DFT results

Formula, Space group, Case, Theory, net magnetization [μB per atom]
ordered Hf0.5Ti1.5Mn, No. 123, "(1 0 1) facet, film 11.4 angstroms in thickness", PBEsol, 0.14
Fe4Rh5Zn intermetallic, No. 123, "(1 1 0) facet, film 6.3 angstroms in thickness", HSEsol, 1.85
RuCo4Ni intermetallic, No. 38, "(1 1 0) facet, film 4.3 angstroms in thickness", WC, 1.49
vanadium selenide VSe5, No. 63, -, MS-B86bl, 0.17
Fe4Pd4Ni, I4/mmm, "(001) surface, 5.4 Å film", HISS, 1.76
potassium chromium hydride K3CrH6, No. 225, "(1 1 0) facet, film 11.9 angstroms in thickness", HSE12s, 0.30
copper molybdenum oxide CuMoO4, No. 63, -, PBEsol+U, 0.17
FeIr5In4, P4/mmm, "(110) surface, 8.5 Å film", PBEsol, 0.38